DFT results

[scalar-relativistic r²SCAN] isolated neutral Cu–Rb diatomic system, lowest-lying state found, unrestricted orbitals: net number of unpaired spins (1.2 Å apart) = 0.00, net number of unpaired spins (1.3 Å apart) = 0.00, net number of unpaired spins (1.4 Å apart) = 0.00, net number of unpaired spins (1.5 Å apart) = 0.00, net number of unpaired spins (1.6 Å apart) = 0.00, net number of unpaired spins (1.8 Å apart) = 0.00
[ωB97M-V without VV10//ωB97X-D3(BJ)] gaseous Ta(tBu)Cl4, name: (tert-butyl)tetrachlorotantalum: dipole moment = 2.90 D
[r²SCAN with HSE06 band edges] c-Si, substitutional cerium dopant (remark: a further charge may be stable; not checked against measurements): highest stable charge = 1 e, lowest stable charge = -1 e
[r²SCAN] Si at the Cu/TaN coincidence phase boundary, (111) plane of Cu against the Ta-terminated (0001) plane of WC-type TaN, minimum-energy interstitial site, 1 solute atom/0.66 nm², supercell matching 4:3 surface cells, rotation θ = 30°, ε(TaN) = -0.6%, -0.6% (remark: not checked against measurements; an idealized interface, with no sites tried inside the TaN): segregation energy from a substitutional site in bulk Cu (negative if bound) = 0.16 eV
[r²SCAN+rVV10] non-crystalline SnO2, reaction Sn-O + HF → Sn-F + H-O of one molecule with one Sn-O bond, for one 2.05 Å Sn–O bond chosen for its low-energy transition state, attacked Sn coordinated by 5 O, leaving O by 3 Sn, Sn–O–Sn angles 106° and 126° to that bond (remark: a learned potential made the glass; other bonds change too; the molecule falls apart with no barrier; the attacked bond doesn't fully break): zero-point correction to the reaction energy (from the free gas and the empty glass) = 0.11 eV
[optB88-vdW//rev-vdW-DF2] SiH2Br* → SiHBr* + H* on Si-terminated TiSi(210) (b < c < a) (remark: the same calculation in rev-vdW-DF2 missed its lab check): activation barrier from the adsorbed reactant = 0.43 eV
[PBEsol + transition-state theory with r²SCAN vibrations] ScSi [Cmcm], scandium interstitial (remark: the same calculation in r2SCAN missed its lab check on diffusion in compounds): log10 of the defect's own diffusion coefficient in cm²/s at 300 °C (along b) = -15.8
[r²SCAN] Ti2N [P42/mnm], Sn_i migration (remark: not checked against measurements): migration barrier (along [001]) = 0.75 eV, migration barrier (in all three dimensions) = 2.21 eV, solution energy at the highest saddle (against bulk Sn) = 7.04 eV